Calculated properties

## monoclinic InGaO$_{3}$ (space group C2/m)
DFT-HSE06 results
computed minimum vertical gap between the valence and conduction bands: 3.57 eV
computed electronic band gap E$_{g}$ with SOC included: 3.51 eV
experiment: band gap = 3.3 eV (β-Ga2O3 type, approximate)

## Y3BBr3 (space group I4132), (110) surface
DFT-r2SCAN results
work function φ: 2.81 eV

## Cu$_{2}$CdSiTeSe$_{3}$ (space group Cm)
HSE06 with spin-orbit coupling where it matters, at 300 K results
m*$_{DOS}$,h (HSE06): 0.51 m₀

## MgPt$_{2}$ (space group I4$_{1}$/amd)
DFT-r2SCAN results
V/N: 15.4 Å^3/atom